Sr4Hf2ZrNbO12 (space group I4/mmm); MACE-MPA-0 (machine-learned potential) (remark: doubtful: the cell and its end members may not have kept one structure); Sr2HfNbO6–Sr2HfZrO6 mixing energy (P4/mmm endmembers as reference) -13.75 meV/atom